First-principles data

Q: What does ωB97M-V/SMD//B3LYP-D4 give for HF attack on a GaCl2(H2O)-NH2 cluster representing GaN with Ga–N bond rupture in aqueous medium (3 additional explicit H₂O, etchant at 1 mol L⁻¹, path starting with binding of the new group at the metal center) (remark: this method missed its lab check; includes the metal's uptake of water; the metal may hold too few waters)?
A: The Gibbs energy of the reactant complex relative to the separated reactants (25 °C) is 15.6 kJ/mol, the Gibbs energy of the first transition state relative to the separated reactants (Ga-F forms and H transfer, 25 °C) is 35.9 kJ/mol, the Gibbs energy of the intermediate relative to the separated reactants (with the bond whole and a new group other than water on the metal, 25 °C) is 0.3 kJ/mol, the Gibbs energy of the second transition state relative to the separated reactants (Ga-N breaks and H transfer, 25 °C) is 48.0 kJ/mol and the Gibbs energy of the product complex relative to the separated reactants (25 °C) is -9.5 kJ/mol.

Q: What does ωB97M-V/SMD//B3LYP-D4 give for H3PO4 attack on a GaCl2(H2O)-SbH2 cluster representing GaSb with Ga–Sb bond rupture in aqueous medium (direct mechanism with no adduct intermediate, 3 additional explicit waters, etchant concentration 1 mol/L) (remark: this method missed its lab check; includes the metal's uptake of water; the metal may hold too few waters)?
A: The Gibbs energy of the reactant complex relative to the separated reactants (25 °C) is 9.8 kJ/mol, the Gibbs energy of the transition state relative to the separated reactants (Ga-O forms, Ga-Sb breaks and 2 H transfers, 25 °C) is 107.5 kJ/mol and the Gibbs energy of the product complex relative to the separated reactants (25 °C) is 2.7 kJ/mol.

Q: What does ωB97M-V/SMD//B3LYP-D4 give for HF attack on a Ti(OH)3-OTi(OH)3 cluster representing TiO2 with Ti–O bond rupture in aqueous medium (3 additional explicit H₂O, etchant at 1 mol L⁻¹, path starting with binding of the new group at the metal center) (remark: this method missed its lab check; includes the metal's uptake of water; the metal may hold too few waters; forms with a further bridge, which can be much lower, were left out)?
A: The Gibbs energy of the reactant complex relative to the separated reactants (25 °C) is 21.6 kJ/mol, the Gibbs energy of the first intermediate relative to the separated reactants (with the bond whole and a new group other than water on the metal, 25 °C) is -24.8 kJ/mol, the Gibbs energy of the second transition state relative to the separated reactants (3 H transfers, 25 °C) is 23.3 kJ/mol, the Gibbs energy of the second intermediate relative to the separated reactants (with the bond whole and a new group other than water on the metal, 25 °C) is 0.6 kJ/mol, the Gibbs energy of the third transition state relative to the separated reactants (Ti-O breaks, 25 °C) is 16.1 kJ/mol and the Gibbs energy of the product complex relative to the separated reactants (25 °C) is 8.9 kJ/mol.

Task: estimate the LC-ωPBE-D3(BJ)/SMD//B3LYP-D4 result for Zn-O bond cleavage in Zn(OH)(H2O)2-OSn(OH)3 (a cluster model for In, Ga, Zn or Sn oxides such as IGZO or ITO) by aqueous HF (3 additional explicit H₂O, etchant at 1 mol L⁻¹, path starting with binding of the new group at the metal center) (remark: this method missed its lab check; includes the metal's uptake of water; the metal may hold too few waters; forms with a further bridge, which can be much lower, were left out).
Answer: Gibbs energy of the reactant complex relative to the separated reactants (25 °C) -94.8 kJ/mol, Gibbs energy of the first transition state relative to the separated reactants (Zn-F forms, 25 °C) -74.9 kJ/mol, Gibbs energy of the intermediate relative to the separated reactants (with the bond whole and a new group other than water on the metal, 25 °C) -106.0 kJ/mol, Gibbs energy of the second transition state relative to the separated reactants (Zn-O breaks, 25 °C) -61.6 kJ/mol and Gibbs energy of the product complex relative to the separated reactants (25 °C) -84.3 kJ/mol

Task: estimate the PBE0-D3(BJ)/SMD//B3LYP-D4 result for the aqueous cleavage of the Si-O bond of Si(OH)3-OGa(OH)2(H2O) (a cluster model of a silicate of Ga) by water (3 further explicit waters, in pure water, associative path) (remark: this method missed its lab check; includes the metal's uptake of water; the metal may hold too few waters; forms with a further bridge, which can be much lower, were left out).
Answer: Gibbs energy of the reactant complex relative to the separated reactants (25 °C) -22.8 kJ/mol, Gibbs energy of the first transition state relative to the separated reactants (Si-O forms, 25 °C) 47.8 kJ/mol, Gibbs energy of the first intermediate relative to the separated reactants (adduct, 25 °C) 45.7 kJ/mol, Gibbs energy of the second transition state relative to the separated reactants (H transfer, 25 °C) 58.3 kJ/mol, Gibbs energy of the second intermediate relative to the separated reactants (adduct, 25 °C) 38.9 kJ/mol and Gibbs energy of the third transition state relative to the separated reactants (Si-O breaks, 25 °C) 45.3 kJ/mol

Task: estimate the LC-ωPBE-D3(BJ)/SMD//B3LYP-D4 result for the aqueous cleavage of the Si-N bond of Si(NHSiH3)3-NH2 (a cluster model of silicon nitride) by HF (3 further explicit waters, etchant at 1 mol/L, associative path) (remark: this method missed its lab check).
Answer: Gibbs energy of the reactant complex relative to the separated reactants (25 °C) -1.4 kJ/mol, Gibbs energy of the first transition state relative to the separated reactants (Si-F forms, 25 °C) 19.7 kJ/mol, Gibbs energy of the intermediate relative to the separated reactants (adduct, 25 °C) -39.4 kJ/mol, Gibbs energy of the second transition state relative to the separated reactants (Si-N breaks, 25 °C) -13.5 kJ/mol and Gibbs energy of the product complex relative to the separated reactants (25 °C) -44.8 kJ/mol

Task: estimate the r2SCAN-D4/SMD//B3LYP-D4 result for the aqueous Si-Si cleavage reaction between NH3 and the Si(SiH3)2(OH)-SiH3 cluster model of silicon (direct mechanism with no adduct intermediate, 3 additional explicit waters, etchant concentration 1 mol/L) (remark: this method missed its lab check).
Answer: Gibbs energy of the reactant complex relative to the separated reactants (25 °C) 7.0 kJ/mol, Gibbs energy of the first transition state relative to the separated reactants (Si-N forms and Si-Si breaks, 25 °C) 123.0 kJ/mol, Gibbs energy of the intermediate relative to the separated reactants (with the bond broken and a new group on the center, 25 °C) 106.6 kJ/mol, Gibbs energy of the second transition state relative to the separated reactants (H transfer, 25 °C) 98.5 kJ/mol and Gibbs energy of the product complex relative to the separated reactants (25 °C) -22.8 kJ/mol

Q: What does r2SCAN-D4/SMD//B3LYP-D4 give for the aqueous cleavage of the Sb-O bond of Sb(OH)2-OSb(OH)2 (a cluster model of the native oxide of a III-V compound of Sb) by H2O2 (keeping its O-O bond) (extra explicit waters: 3, etchant: 1 M, mechanism: associative) (remark: this method missed its lab check)?
A: The Gibbs energy of the reactant complex relative to the separated reactants (25 °C) is 8.6 kJ/mol, the Gibbs energy of the first transition state relative to the separated reactants (Sb-O forms and 2 H transfers, 25 °C) is 49.5 kJ/mol, the Gibbs energy of the intermediate relative to the separated reactants (adduct, 25 °C) is 16.6 kJ/mol and the Gibbs energy of the product complex relative to the separated reactants (25 °C) is 15.3 kJ/mol.